Computed values

crystal	symmetry	theory	mean atomic volume [Å3/atom]
In2Ga2AsSb3	R3m	GGA-PBE	32